DFT results

* cubic Co12 Pt17 (space group I-43m, #217): r2SCAN + spin-orbit coupling spin magnetisation 0.93 T
* Li2VSiO5 (space group P4/nmm): r2SCAN+U mean electron effective mass 13.00 m_e
* rhombohedral ordered BaPt3As0.5P0.5 (space group R-3m, #166): r2SCAN meta-GGA colour CIELAB (L*) 75, colour CIELAB (a*) 1, colour CIELAB (b*) 2, colour CIELAB (C*) 2
* monoclinic B3 Li1 Ra1 S6 (space group Cc, #9): r2SCAN meta-GGA calculated least direct gap with spin-orbit coupling 3.23 eV
* Ca2MgPt2Ge3 (space group Cm): r2SCAN meta-GGA electrons per atom (filled shells, Pt 5d) 9.1, band centre from the Fermi level (filled shells, Pt 5d) -3.76 eV, electrons per atom (filled shells, Ge 4s) 1.6, band centre from the Fermi level (filled shells, Ge 4s) -8.69 eV, electrons per atom (filled shells, Ge 4p) 3.2, band centre from the Fermi level (filled shells, Ge 4p) -3.24 eV
* orthorhombic Ag7 In1 Zn5 (space group Imm2, #44): r2SCAN meta-GGA mean Bader basin volume (Ag) 18.3 Å³, mean Bader basin volume (Zn) 13.6 Å³, mean Bader basin volume (In) 22.3 Å³
* rhombohedral S1 Sb1 Y2 (space group R-3m, #166): r2SCAN+rVV10 permittivity at 633 nm (ε1) 3.6, permittivity at 633 nm (ε2) 6.4
* C10H14B2Cl4N2O4Pt (space group P-1): r2SCAN+rVV10 nearest neighbours (H–O) 0.97 Å, nearest neighbours (N–H) 1.03 Å, nearest neighbours (H–C) 1.08 Å, nearest neighbours (B–O) 1.36 Å, nearest neighbours (C–C) 1.38 Å, nearest neighbours (H–Cl) 2.23 Å
* Sr2Ir2In3Sn (space group Cm): r2SCAN meta-GGA elastic constant (C46) 0.5 GPa
* VNi14Sn (space group P4/mmm): r2SCAN meta-GGA mean Bader charge (V) 1.13 e, mean Bader charge (Ni) -0.12 e, mean Bader charge (Sn) 0.61 e
* monoclinic B1 Ca2 Ir2 Si2 (space group C2/m, #12): r2SCAN meta-GGA wavelength (dip in reflectance) 480 nm, reflectance (dip in reflectance) 37 %
* monoclinic Bi2Mo3O12 (dibismuth trimolybdenum dodecaoxide) (space group C2/c, #15): r2SCAN shifted to the HSE06 gap + spin-orbit coupling onset of direct absorption at 1 per μm 3.50 eV, calculated onset above band gap 0.05 eV, onset of direct absorption at 10 per μm 3.73 eV, direct absorption at 589 nm 0.00 per μm, efficiency of an ideal solar cell 0.5 μm thick by direct absorption 1.2 %
* orthorhombic Cu1 S2 Y1 (space group Pnma, #62): r2SCAN meta-GGA bulk over shear modulus 2.43, longitudinal sound speed 5.25 km/s, transverse sound speed 2.71 km/s, mean sound speed 3.03 km/s, Debye temperature 329 K, minimum lattice thermal conductivity 0.79 W/(m K)
* Heusler Ru2MnGa (space group Fm-3m, #225): r2SCAN meta-GGA plasma frequency 2.99 eV, rms Fermi velocity 3.22 ×10⁵ m/s, resistivity times mean free path 18.6 ×10⁻¹⁶ Ω m²
* hexagonal Ir2 La3 Ni1 Sn3 (space group P-62m, #189): r2SCAN meta-GGA states at the Fermi level per eV per atom of its element (La 5d) 0.43, states at the Fermi level per eV per atom of its element (La 4f) 0.066, states at the Fermi level per eV per atom of its element (Ni 3d) 0.27, states at the Fermi level per eV per atom of its element (Ir 5d) 0.42, states at the Fermi level per eV per atom of its element (Sn 5s) 0.022, states at the Fermi level per eV per atom of its element (Sn 5p) 0.29
* CaAg8Zn4 (space group I4/mmm): r2SCAN meta-GGA field gradient Vzz (Zn) -2.49 ×10²¹ V/m², field gradient's asymmetry (Zn) 0.61, quadrupole coupling size (Zn) 7.35 MHz, highest NQR line (Zn) 2.07 MHz
* La5Sn (space group C2/m): r2SCAN meta-GGA electrons per atom (filled shells, La 5d) 2.3, band centre from the Fermi level (filled shells, La 5d) -1.03 eV, electrons per atom (filled shells, La 4f) 0.1, band centre from the Fermi level (filled shells, La 4f) -0.69 eV, electrons per atom (filled shells, Sn 5s) 1.4, band centre from the Fermi level (filled shells, Sn 5s) -7.09 eV
* Ca6As3O2 (space group I4/mmm): r2SCAN meta-GGA elastic constant (C11) 96.9 GPa, elastic constant (C12) 48.1 GPa, elastic constant (C13) 36.8 GPa, elastic constant (C33) 104 GPa, elastic constant (C44) 29.4 GPa, elastic constant (C66) 49.6 GPa
* monoclinic ZrS2 (zirconium disulfide) (space group P21/m, #11): r2SCAN meta-GGA electrons per atom (filled shells, Zr 4d) 2.6, electrons per atom (filled shells, S 3p) 4.6, band centre from the valence band top (filled shells, S 3p) -2.52 eV
* monoclinic Cr1 Hf1 Li1 Se4 (space group P2/m, #10): r2SCAN meta-GGA mean Bader charge (Li) 0.90 e, mean Bader charge (Cr) 1.26 e, mean Bader charge (Hf) 2.12 e, mean Bader charge (Se) -1.07 e
* monoclinic C11H13ClF3N3O4S3 (space group Cc, #9): r2SCAN+rVV10 mean Bader charge (C) 0.28 e, mean Bader charge (H) 0.18 e, mean Bader charge (O) -1.39 e, mean Bader charge (N) -1.35 e, mean Bader charge (S) 2.14 e, mean Bader charge (Cl) -0.22 e
* tetragonal Al5 Mg2 Ta1 (space group I4/mmm, #139): r2SCAN meta-GGA nearest neighbours (Al–Al) 2.78 Å, nearest neighbours (Ta–Al) 2.78 Å, nearest neighbours (Mg–Mg) 2.79 Å
* tetragonal B2 Fe5 Nb1 Zr2 (space group P4/mbm, #127): r2SCAN meta-GGA plasma frequency 2.56 eV, rms Fermi velocity 2.90 ×10⁵ m/s, resistivity times mean free path 23.9 ×10⁻¹⁶ Ω m²
* orthorhombic In1 Mg1 Sn3 (space group Ama2, #40): r2SCAN meta-GGA mean Bader charge (Mg) 1.49 e, mean Bader charge (In) -0.01 e, mean Bader charge (Sn) -0.49 e